When AuCoP [F-43m] is calculated with PBEsol, the net magnetic moment μ is 0.4 μB/atom.
When MnRh2Al3 [P4/mmm] is calculated with r2SCAN, the net magnetic moment μ is 0.4 μB/atom.
We ran PBEsol on GdGa₃O₆ [R3, no. 146] (-2.4% strain applied along the [0001] axis) and found that its net magnetic moment μ is 0.7 μB/atom.
Experiment gives unstrained ScCo2Sn (Fm-3m) a saturation moment per atom of 0.255 μB (at 4.2 or 5 K). When L21 ScCo₂Sn ((001)-plane biaxial strain: +3%) is calculated with r2SCAN+rVV10, the net magnetic moment μ is 0.3 μB/atom.
We ran HSEsol on Pt₈NiPd [P4/m, no. 83] ((001)-plane biaxial strain: +1.6%) and found that its net magnetic moment μ is 0.5 μB/atom.
We ran MGGAC on Hf₂VSe₄Te₂ [P3m1, no. 156] and found that its net magnetic moment μ is 0.1 μB/atom.
When TaVIr₂O₈ [Immm, no. 71] ((001)-plane biaxial strain: +1%) is calculated with PBEsol, the net magnetic moment μ is 0.1 μB/atom.
We ran HSE06 on ScCo2Al [Fm-3m] (on the lattice of ScCo2Sn) and found that its net magnetic moment μ is 0.8 μB/atom.
We ran LDA on nickel gallium sulfide (NiGa₂S₄) [C2/m, no. 12] and found that its net magnetic moment μ is 0.0 μB/atom.
We ran WC on BaMnGe [P4/nmm, no. 129] (under 4 GPa) and found that its net magnetic moment μ is 0.8 μB/atom.
When rutile vanadium dioxide [P4₂/mnm, no. 136] (-1% strain applied along the [110] axis) is calculated with LDA, the net magnetic moment μ is 0.3 μB/atom.
When Ti3Mg2 [R-3m] (-1.6% biaxial strain in the (0001) plane) is calculated with LDA+SOC, the net magnetic moment μ is 0.3 μB/atom.
When Fe₂Co [P3̄m1, no. 164] ((0001)-plane biaxial strain: -1.5%) is calculated with LDA, the net magnetic moment μ is 2.2 μB/atom.
We ran HSE06 on GdSc₃In₂N₆ [P3m1, no. 156] and found that its net magnetic moment μ is 0.6 μB/atom.
We ran HSE06 on Cs₂SrMnI₆ [Fm3̄m, no. 225] and found that its net magnetic moment μ is 0.5 μB/atom.
When Fe2PdPtNi4B4 [Amm2] is calculated with HSE06, the net magnetic moment μ is 0.5 μB/atom.